{"formula": "AgSe", "sg": "Fm-3m, cubic", "xc": "SCAN", "computed band gap [eV]": 0.0}
{"formula": "Sc2Ge2Se5", "case": "freestanding sheet, isotropic in-plane strain of +1%", "xc": "PBE", "remark": "doubtful", "hole conductivity effective mass (directional harmonic mean) [m₀]": 0.365}
{"formula": "In4SbAs3", "sg": "P-43m, cubic", "xc": "PBEsol", "volume per atom [Å³/atom]": 30}
{"formula": "Ni2PtFe2", "sg": "I4mm, tetragonal", "xc": "PET-OMat-S (machine-learned potential)", "lowest zone-centre optic mode frequency (negative when imaginary) [cm-1]": 92.99}